First-principles data

| formula | space group | system | theory | remark | result |
|---|---|---|---|---|---|
| cubic Pt | Fm-3m | free-standing wire, 0.98 nm across and running along [110],, 14 atoms/cell | r²SCAN on rescaled PBEsol geometries | not checked against measurements | energy per atom relative to the bulk crystal at 0 K 0.759 eV/atom; excess energy normalized by the nominal surface area at 0 K 1.96 J/m² |
| clean Co(0001) surface | - | reaction Mo(MeCp)(CO)2(NO) → Mo(MeCp)(CO)2* + NO* (Mo(MeCp)(CO)2(NO) = dicarbonyl(methylcyclopentadienyl)(nitrosyl)molybdenum), simulation cell cross-section 0.84 nm² | RPBE//r²SCAN+rVV10 | not checked against measurements; other bonds change too | reaction energy to the adsorbed products, relative to the separated reactants -0.48 eV |
| Fe + Bi system (two neutral atoms in free space) | - | CM-frame energies, classical scattering off the repulsive wall of the lowest electronic state found | scalar-relativistic PBE0 | not checked against measurements | momentum-transport cross section for collisions at 100 eV 4.86 Å²; momentum-transport cross section for collisions at 300 eV 3.06 Å²; momentum-transport cross section for collisions at 1000 eV 1.69 Å²; momentum-transport cross section for collisions at 3000 eV 0.927 Å² |
| O2/Cu(111) | - | - | r²SCAN+rVV10//rev-vdW-DF2 | the same calculation in rev-vdW-DF2 missed its lab check | chemisorption or physisorption energy (negative if bound) -1.16 eV; formation energy ΔEf with respect to gaseous H2O and H2 3.81 eV |
| copper segregated at the Ru(0001)∥Si-terminated 3C-SiC(111) coincidence interface | - | substituting for Ru 1.2 Å from the interface plane, one solute atom per 0.76 nm², matched at 4:3 surface cells, rotated by 30°, SiC strained by 1.4% and 1.4% | r²SCAN | not checked against measurements; an idealized interface, with no sites tried inside the SiC | E_seg vs. substitutional solute in bulk Ru (E_seg < 0: segregation favored) -0.73 eV |
| gaseous BBr3 | - | name: boron tribromide | ωB97M-V//ωB97X-D3(BJ) | not checked against measurements | VEA 0.26 eV; EA (adiabatic) 0.79 eV; vertical photodetachment energy of the anion 1.84 eV |
| a rearranged form of amorphous SiO2 with OH, after adsorbing 2.8 HCl per nm² | - | 1.45 nm² cell | r²SCAN+rVV10 | a rebuilt layer, which a real surface needn't reach; one patch of a glass that a learned potential made | E_HOMO of the slab's top half (vs. vacuum level) -8.09 eV; lowest empty level of the top half of the slab, measured from vacuum -2.25 eV |
| wurtzite Al0.75Sc0.25N doped with O (6.25% of anion sites), charge-compensated by cation vacancies (2.08% of cation sites) | - | (0001) film, -3% biaxial strain, one Al35Sc12N45O3 SQS, single-domain | GGA-PBEsol | the same calculation in r2SCAN+rVV10 missed its lab check | d33,f along the film normal 4.61 pm/V |